DFT results

GaCuSiTe₄ in I-4, no. 82 by MACE-MPA-0 (machine-learned potential) (remark: without LO-TO splitting) -> maximum zone-center phonon frequency (no LO-TO splitting) 329 1/cm